DFT results

formula; system; functional; remark; intensity-weighted band centre (harmonic) [cm^-1]
Si(001)-2×1 with all other surface sites capped by H; "band of the symmetric Si-H stretch of SiH3 bonded to Ge (mixed with the antisymmetric Si-H stretch of SiH3 bonded to Si; 2 modes per cell) at the reacting site after the step Si2H6(g) → SiH3* + SiH3* (at neighbouring atoms of two dimers in one row (bare Si and bare Ge)), in-plane cell area of 2.4 nm²"; rev-vdW-DF2; the product may have lower forms; 2130